Calculated properties

amorphous SiO2 with 4.1 OH per nm², reaction O-H* + O-GeMe3* → (O)2GeMe2* + CH4 (later ligand exchange; following O-H* + GeMe4 → O-GeMe3* + CH4; the grafted Ge is bonded to one O of the surface), 1.45 nm² cell / transition-state theory on HSE06-D3(BJ)//r²SCAN+rVV10 with a ωB97M-V cluster correction (remark: r2SCAN+rVV10 missed its lab check on barriers; one patch of a glass that a learned potential made) / log_10 of the elementary rate constant k in s⁻¹ for passage over the barrier at T = 100 °C: -18.4 / log_10 of the elementary rate constant k in s⁻¹ for passage over the barrier at T = 200 °C: -12.0 / log_10 of the elementary rate constant k in s⁻¹ for passage over the barrier at T = 300 °C: -7.8 / log_10 of the elementary rate constant k in s⁻¹ for passage over the barrier at T = 400 °C: -4.9
first intermediate in the aqueous oxidation of the Si-C bond of SiF3-CH2SiH3 (a cluster model of SiC or SiCO) by H2O2 with F⁻, 3 further explicit waters, etchant at 1 mol/L, its parts already together, multistep oxidation; at this point: adduct / ωB97M-V/SMD//B3LYP-D4 / Wiberg bond order between the central Si and the leaving C: 0.76 / q$_{IAO}$(central Si): 1.95 e / partial charge on the leaving carbon from intrinsic atomic orbital analysis: -1.13 e
gaseous SnCl3(NC4H8), name: trichloro(pyrrolidino)tin / binary-encounter-Bethe (BEB) theory on G0W0 levels//ωB97X-D3(BJ) (remark: not checked against measurements) / k$_{iz}$ (Maxwellian, T$_{e}$ = 2 eV): 5e-16 m³/s / k$_{iz}$ (Maxwellian, T$_{e}$ = 3 eV): 4.7e-15 m³/s / k$_{iz}$ (Maxwellian, T$_{e}$ = 5 eV): 3.3e-14 m³/s / k$_{iz}$ (Maxwellian, T$_{e}$ = 10 eV): 1.8e-13 m³/s
zinc-blende GaAs (F$\bar{4}$3m), Pd substitutional on Ga, lowest formation energy configuration for each q / HSE06 (remark: the spin is unsure) / lowest eigenvalue of the elastic dipole tensor in charge state +1, with the Fermi level at the VBM (positive for lattice expansion): -3.3 eV / second-largest principal value of the elastic dipole tensor P$_{ij}$ at q = +1 with the Fermi level at the valence band edge (positive sign for expansion): 1.7 eV / maximum principal elastic dipole, charge +1, E$_{F}$ − E$_{VBM}$ = 0 (positive for expansion): 1.7 eV
diamond cubic Si, Cr interstitial adjacent to substitutional Au, lowest formation energy configuration for each q / HSE06 / change in defect formation energy at -1.5% volumetric strain under hydrostatic deformation, charge state 0: 94 meV / change in defect formation energy at +1.5% volumetric strain under hydrostatic deformation, charge state 0: -93 meV / E$_{f}$(ε) − E$_{f}$(0) for charge state q = 0, biaxial strain ε = -2% in the (001) plane, most favorable orientation: 122 meV / E$_{f}$(ε) − E$_{f}$(0) for charge state q = 0, biaxial strain ε = +2% in the (001) plane, most favorable orientation: -177 meV / ΔE$_{form}$ (-1% strain, uniaxial stress ∥ [110], q = 0, most stable orientation): -1 meV / ΔE$_{form}$ (+1% strain, uniaxial stress ∥ [110], q = 0, most stable orientation): -75 meV
amorphous Si$_{3}$N$_{4}$ surface terminated with 4.3 NH$_{2}$ and 4.3 NH per nm², etch step (*N)2SiF2 + HCl(g) → (*N)SiClF2 + *NH (HCl breaking the Si-N back bond; once the site has reacted with 1 HF), fourfold-coordinated Si, initially 1.59/1.60 Å from its F neighbors and 1.71/1.73 Å from its N neighbors, 1.71 Å bond dissociates, 1.16 nm² simulation cell / HSE06-D3(BJ)//r²SCAN+rVV10 (remark: not checked against measurements; one patch of a glass that a learned potential made; one site of one small amorphous model; the surface is metastable, as it has a lower form) / product energy relative to the separated reactants at the best site found: -0.97 eV
pristine Ru(0001), band of the C-H stretch of CH3 bonded to N (the highest in wavenumber of 4 such; 2 modes per cell) at the reacting site after the step Ti(NMe2)4 → Ti(NMe2)3* + NMe2*, simulation cell of 1.0 nm² / rev-vdW-DF2 (remark: the product may have lower forms) / bond length averaged over the stretching bonds: 1.098 Å
TiAl$_{2}$ (Cmmm), chemical (antisite) disorder, long-range order 0.74, with 1 for full order and 0 for random, initialized ferromagnetically, frozen ions, averaged over crystal directions / r²SCAN + Kubo-Greenwood on PBEsol geometries (remark: not checked against measurements; this functional tends to overestimate metals' moments; relaxed without spin) / residual electrical resistivity of the up-spin subband alone (initial moments taken as spin up): 300 μΩ-cm / ρ$_{0}$↓ (↓ = spin antiparallel to the starting moments): 290 μΩ-cm
amorphous HfO$_{2}$ film on amorphous InGaZnO$_{4}$, O atom (bonded to 1 H at 0.99 Å and 3 Hf at 2.13 to 2.67 Å; bonded to the added H; 2.6 Å into the amorphous HfO2 from the interface) at interstitial H (charge +1; 1.7 Å into the amorphous HfO2 from the interface) in a stack / PBEsol ΔSCF on HSE06 geometries (remark: atoms' shifts narrowly missed their lab check; one small model of the interface) / O 1s XPS peak shift toward higher binding energy from the average position inside the amorphous HfO$_{2}$ before the defect is introduced: 1.51 eV / O 1s core-level shift in the initial-state approximation, relative to the average for atoms inside the amorphous HfO$_{2}$ in the absence of the defect: 0.94 eV / core-hole relaxation contribution to the O 1s chemical shift vs. the defect-free a-HfO$_{2}$ interior average: 0.57 eV
indium zinc oxide (amorphous, 5 In per 1 Zn), In atom (neighbours O at 2.04, 2.11, 2.23 and 2.25 Å; H at 1.89 Å; nearest metal In at 3.08 Å; 1.89 Å from the defect) at interstitial H (charge -1; as H on metal; nearest metals In at 1.9 Å, In at 2.0 Å, In at 2.9 Å, Zn at 3.1 Å and Zn at 3.4 Å) / r²SCAN (remark: such values missed their lab check, which had only other elements; a learned potential made the glass; usually not the lowest form at this charge) / ¹¹⁵In quadrupolar coupling constant C_Q: 281 MHz / electric field gradient asymmetry parameter: 0.53
reaction PtF6* → PtF5* + F* on Si-terminated PtSi(011) (axes b < a < c) precovered with 5.1 F per nm², A = 1.58 nm² / harmonic transition-state theory on r²SCAN+rVV10//rev-vdW-DF2 (remark: the same calculation in rev-vdW-DF2 missed its lab check on clean surfaces' barriers; the barrier may be too high, as the path starts above the reactants' lowest state; the surface itself rearranges; the layer rearranges into a higher form than its reference, and a lower one may exist; a lower path, on which other bonds change too, may exist; any barrier to entering the layer is left out; may be too fast, as any rise to the separated fragments isn't counted; further bonds break past the saddle) / common logarithm of the reaction probability per surface collision from the gas phase at 300 °C, layer blocking not included: 0.0
the aqueous cleavage of the Si-N bond of Si(NH2)2(OH)-NHSiH3 (a cluster model of silicon nitride) by H3PO4, no further explicit waters, etchant at 1 mol/L, associative path / ωB97M-V/SMD//B3LYP-D4 (remark: this method missed its lab check) / Gibbs free energy change at 25 °C on going from the separated reactants to transition state 4 (breaking of the Si-N bond): -33.0 kJ/mol / G(product complex) − G(separated reactants) at 25 °C: -65.3 kJ/mol
rock-salt GaN co-doped with 4.17 at.% Ca and 4.17 at.% Ge (cation basis), relaxed lattice parameters and positions (zero stress), one Ga$_{44}$Ca$_{2}$Ge$_{2}$N$_{48}$ SQS, no configurational averaging / r²SCAN+rVV10 / V per cation: 19.04 Å³
manganese at the coincidence-lattice interface of molybdenum (110) with the (0001) face of β-phase Si$_{3}$N$_{4}$, solute coverage 1 atom per 1.05 nm², 15:2 coincidence cell, 19.5° rotation, Si$_{3}$N$_{4}$ strained 3.6% and 1.5% / RPBE (remark: the same calculation in r2SCAN missed its lab check; an idealized interface, with no sites tried inside the Si3N4; the fracture surfaces are metastable; the parted face has a broken bond, near which the guest sits; includes a transfer of charge that parted faces wouldn't have) / effect of solute on work of separation, per solute atom, Rice-Wang (positive = cohesion-enhancing, negative = embrittling), Si$_{3}$N$_{4}$-side fracture surface carrying the solute: -1.34 eV
CH$_{3}$C(ads) → CH$_{2}$C(ads) + H(ads) on NiSi(010) (Ni/Si termination, b < a < c) / optB88-vdW//rev-vdW-DF2 (remark: not checked against measurements) / surface reaction energy ΔE, each adsorbate in its own cell: -0.16 eV
reaction Rh(C2H4)2(acac)* → Rh(CH3C(O)CHC(CH2)O)(C2H4)2* + H* on Rh(111) precovered with 15.9 Zn per nm², 1.57 nm² cell, acac: acetylacetonate / rev-vdW-DF2 (remark: this method missed its lab check on clean surfaces' barriers) / forward activation barrier from the adsorbed reactant: 1.51 eV / E$_{TS}$ relative to the gas-phase reactant: 0.71 eV
gaseous Mo(NMe2), name: (dimethylamido)molybdenum / binary-encounter-Bethe (BEB) theory on G0W0 levels//ωB97X-D3(BJ) (remark: not checked against measurements) / total ionisation cross section σ$_{ion}$ for 50 eV electrons: 16.1 Å² / total ionisation cross section σ$_{ion}$ for 70 eV electrons: 16.5 Å² / total ionisation cross section σ$_{ion}$ for 100 eV electrons: 15.7 Å² / total ionisation cross section σ$_{ion}$ for 200 eV electrons: 12.2 Å² / total ionisation cross section σ$_{ion}$ for 500 eV electrons: 7.08 Å² / total ionisation cross section σ$_{ion}$ for 1000 eV electrons: 4.27 Å²
first intermediate on the reaction path for Si–Ge cleavage by OH⁻(aq) in SiGe modeled as the SiH$_{2}$(GeH$_{3}$)-GeH$_{3}$ cluster, 2 further explicit waters, etchant at 1 mol/L, associative path; at this point: adduct / ωB97M-V/SMD//B3LYP-D4 / Wiberg bond order between the central Si and the leaving Ge: 0.95 / q$_{IAO}$(central Si): 0.66 e / partial charge on the leaving germanium from intrinsic atomic orbital analysis: 0.17 e / Wiberg bond index (WBI) for the new Si-O bond: 0.46
a-InGaZnO$_{4}$ with OH coverage of 6.9 nm⁻², surface Ga atom (bonded to 4 O, and to Cl of the adsorbate; 2.3 Å below the adsorbate-free surface's top heavy atom) beside the adsorbed product of the step O-H* + O-ZrCl3* → (O)2ZrCl2* + HCl (earlier: ZrCl4 binds at O-H and loses Cl as HCl), coverage = 0.86/nm2 / r²SCAN ΔSCF on r²SCAN+rVV10 geometries (remark: its lab check passed, but had no case like this; one small patch, and a learned potential made the glass; the surface is metastable, as it has a lower form; its calibration, in a metal, may not carry over; the product may have lower forms) / Ga 2p3/2 binding energy (referenced to the vacuum level of the adsorbate-free surface, calibrated to one measured line): 1122.09 eV
the gas-phase dissociative electron attachment e⁻ + Pt(CO)3(CNMe) → Pt(CO)3⁻ + CNMe, CNMe: methyl isocyanide / r²SCAN-D4//ωB97X-D3(BJ) (remark: not checked against measurements) / 0 K thermochemical limit for the reaction: -0.61 eV
Ti diffusion along the coincidence interface of Rh(111) with Ti-terminated TiN(111), matched at 16:13 surface cells, rotated by 13.9°, TiN strained by -0.4% and -0.4% / RPBE (remark: the same calculation in r2SCAN missed its lab check; an idealized interface; metastable, as the host can rebuild around the defect) / total activation energy for diffusion along [$\bar{1}$01]: 3.07 eV / total activation energy for diffusion along [1$\bar{2}$1]: 3.07 eV / minimum activation energy over directions, referenced to bulk diffusion: -0.39 eV / Q$_{gb}$,min − Q$_{bulk}$ + E$_{seg}$: -0.26 eV
amorphous In-Ga-Zn oxide (In:Ga:Zn = 3:2:1), O atom (bonded to 1 Ga and 3 Zn at 1.85 to 2.20 Å), defect-free, quenched sample 6 / r²SCAN (remark: such values missed their lab check; a learned potential made the glass; the sign means little, as η is near 1) / ¹⁷O quadrupolar coupling constant C_Q: -3.20 MHz / electric field gradient asymmetry parameter: 0.93
cubic BP, Br substitutional on P / r²SCAN with HSE06 band edges / trap level E$_{t}$ − E$_{v}$ (+1/+2): 0.87 eV / trap depth E$_{c}$ − E$_{t}$ (+1/+2): 1.10 eV / trap level E$_{t}$ − E$_{v}$ (0/+1): 1.49 eV / trap depth E$_{c}$ − E$_{t}$ (0/+1): 0.47 eV
rock-salt GaN co-doped with 12.5 at.% Mg and 12.5 at.% Sn (cation basis), relaxed lattice parameters and positions (zero stress), one Ga$_{36}$Mg$_{6}$Sn$_{6}$N$_{48}$ SQS, no configurational averaging / r²SCAN+rVV10 (remark: this method missed its lab check) / ΔE relative to wurtzite: 623.0 meV per formula unit
monoclinic HfO$_{2}$ with a fluorinated (001) face carrying bridging fluorine at an areal density of 7.6 nm⁻², surface Hf atom (bonded to 4 O, 2 F and H; 1.1 Å below the adsorbate-free surface's top heavy atom) beside intact adsorbed B2H6, coverage = 0.95/nm2 / r²SCAN ΔSCF on r²SCAN+rVV10 geometries (remark: its lab check passed, but had no case like this; one of several forms of this termination; the surface is metastable, as it has a lower form; its calibration, in a metal, may not carry over; at best metastable, as a reacted form is lower; less sure for a transition metal in a compound) / Hf 4f7/2 binding energy (referenced to the vacuum level of the adsorbate-free surface, calibrated to one measured line): 22.72 eV
H/4H-SiC(0001) at a coverage of one H on every surface Si site, etch step (*C)Si(OH)3 + H2O(g) → *CH + Si(OH)4(g) (H2O breaking the last Si-C back bond; once the site has reacted with 2 H2O), in-plane cell area of 0.98 nm² / r²SCAN+rVV10 (remark: on the hexagonally stacked one of this polytype's two terraces) / position of the slab's highest filled level prior to reaction, with the vacuum level set to zero: -5.64 eV / vacuum-referenced lowest unoccupied eigenvalue of the slab prior to the step: -2.83 eV / Δμ$_{⊥}$ per cell (initial surface → TS, outward positive): 0.00 e Å
Ti$_{5}$Si$_{3}$ (P6$_{3}$/mcm), Y substitutional on Si / r²SCAN (remark: not checked against measurements) / solution energy of Y relative to bulk Y and bulk Si: 5.53 eV
the reaction SiCl4* → SiCl3* + Cl* on Si-terminated C54-TiSi2(111) precovered with 3.3 (Cp) per nm², 1.82 nm² cell / harmonic transition-state theory on r²SCAN+rVV10//rev-vdW-DF2 (remark: the same calculation in rev-vdW-DF2 missed its lab check on clean surfaces' barriers; may be too fast, as any rise to the separated fragments isn't counted) / lg(k$_{fwd}$/s⁻¹) at 200 °C: -1.6 / lg(k$_{fwd}$/s⁻¹) at 300 °C: 1.1 / lg(k$_{fwd}$/s⁻¹) at 400 °C: 2.9 / common logarithm of the reaction probability per surface collision from the gas phase at 300 °C, layer blocking not included: -11.2
amorphous Al$_{2}$O$_{3}$ sandwiched between W(110) electrodes with 6.2 additional O atoms/nm², Al atom (bonded to 4 O at 1.75 to 1.88 Å and 1 H at 1.80 Å; bonded to the added H; 2.8 Å into the amorphous Al2O3 from the electrode's outer plane) at H on O's site (1.5 Å into the amorphous Al2O3 from the electrode's outer plane) in a stack / LAK ΔSCF on r²SCAN geometries (remark: atoms' shifts narrowly missed their lab check; one small model of the interface; the stack has a lower, rebuilt form; includes a wider rearrangement of the stack; atoms move off their sites; the oxide's binding energies are probably too high) / Al 2p core-electron binding energy (CEBE) from the Fermi level, with one-line calibration to experiment: 74.76 eV
wurtzite AlN (P6$_{3}$mc), Ti substitutional on Al adjacent to a Ga substitutional on Al, charge 0, spin 1/2, about C1 symmetry, nucleus: Al with 4 N at 1.86 to 1.90 Å, 3.17 Å from the atom with the most spin / r²SCAN on HSE06 geometries / e²qQ/h of ²⁷Al: 1.88 MHz / spin density integrated over the atom's Voronoi cell: 0.005 electrons
amorphous In-Ga-Zn oxide (In:Ga:Zn = 1:3:2), O atom (bonded to 1 In and 3 Zn; 3.33 Å from the defect) at interstitial H (charge +1; as a hydroxyl; nearest metals Ga at 2.4 Å, Zn at 2.6 Å, In at 3.0 Å, Ga at 3.1 Å and Zn at 3.3 Å) / r²SCAN (remark: not checked against measurements; a learned potential made the glass; without the cell's charged background, about 0.2 eV higher per unit of positive charge; with the core hole its sign may differ) / initial-state O 1s core-level binding energy shift relative to the O average in the defect-free film: 0.00 eV / ΔE$_{B}$(O 1s, initial state) with respect to the same site in the defect-free cell: 0.08 eV
monoclinic ZrO$_{2}$, Y substitutional on Zr, charge 0, spin 1/2, about C1 symmetry, nucleus: O with 2 Zr at 2.00 to 2.12 Å and 1 Y at 2.17 Å, 2.89 Å from the atom with the most spin / HSE06 (remark: a lower, rearranged state exists) / ¹⁷O Fermi contact term: -5.75 MHz / anisotropic part b of the ¹⁷O hyperfine interaction (A∥ = a$_{iso}$ + 2b): -5.27 MHz / ¹⁷O quadrupolar coupling constant C$_{Q}$: -0.93 MHz / asymmetry parameter η: 0.33 / spin density integrated over the atom's Voronoi cell: 0.029 electrons / PAW-sphere s spin population of the atom: 0.001 electrons